DFT results

r2SCAN+rVV10 predicts that a surface Hf atom (bonded to 6 O, and to N of the adsorbate; 1.9 Å below the adsorbate-free surface's top heavy atom) beside intact adsorbed Hf(NEtMe)4 on hydroxylated (-111) surface of monoclinic HfO<sub>2</sub> (2.3 terminal OH/nm², 2.3 bridging OH/nm², 2.3 H<sub>2</sub>O/nm²) (areal coverage of 0.76 per square nanometer) (remark: at best metastable, as a reacted form is lower; a bond of the surface opens) has a shortest bond length Hf-O of 2.05 Å, a longest bond length Hf-O of 2.21 Å and a bond length Hf-N (to the adsorbate) of 2.48 Å.